Calculated properties

rVV10 predicts that PtCl3I (C2/m) (+2.4% biaxial strain in the (001) plane, other dimensions held) has a calculated band gap of 0.36 eV.

HISS gives YVOSe2 (C2/m) (at 5 GPa) (remark: doubtful) a calculated band gap of 0.59 eV.

HSE06 predicts that K3 Na1 O2 (P-4m2, tetragonal) has a calculated band gap of 2.96 eV.

HSE06 predicts that Ga2BP3 (Imm2) has a calculated band gap of 1.52 eV.

PBEsol predicts that C3 Mo1 N3 Nb5 (P3m1, trigonal) has a calculated band gap of 0.00 eV.

HSE06 gives hexagonal ZnTiO₃ (biaxially strained by +2.4% in the (0001) plane, cell otherwise fixed) a calculated band gap of 4.70 eV. When unstrained ZnTiO3 (R-3) is measured, the band gap is 3.1 eV.

HISS predicts that Ni2 Si2 Y1 (I4/mmm, tetragonal) has a calculated band gap of 0.00 eV.

HSE06 predicts that Ag5 Mg1 Sr1 (I-4m2, tetragonal) (-1.5% strain applied along the [001] axis) has a calculated band gap of 0.00 eV.

LDA (VWN) gives spinel CdIn2O4 (Fd-3m) (+2.4% biaxial strain in the (111) plane) a calculated band gap of 0.76 eV.

PBEsol gives Ga3 N1 P1 Sb1 (P3m1, trigonal) (at a pressure of 4 GPa) a calculated band gap of 0.00 eV.

HISS gives Al1 Ga3 Mg2 O8 (R-3m, rhombohedral) a calculated band gap of 6.44 eV.

r2SCAN predicts that Mg1 Sn1 Te4 Zn2 (C2/m, monoclinic) has a calculated band gap of 0.00 eV.